Simulation summary

Task: estimate the PBE result for Ge₃Si₂Sn [#9].
Answer: theoretical band gap 0.39 eV

Q: What does rigid-ion Morse (force field) give for O₃SiZn [#155] (+1% biaxial strain in the (0001) plane)?
A: The E_strain is 2.608 meV atom⁻¹ and the half-trace of the in-plane stress tensor (compression negative) is 4.575 GPa.

Q: What does PBE give for CsCl-type LuHg [Pm-3m]?
A: The theoretical band gap is 0.00 eV.

Task: estimate the PBE result for Mg₄STe₃ [#115] (+1.5% biaxial strain in the (001) plane, other dimensions held).
Answer: average nearest-neighbor distance ⟨d_NN⟩ 2.726 angstrom, shortest S–X distance (X in the first shell) 2.566 angstrom and d_max from S to its first coordination shell 2.566 angstrom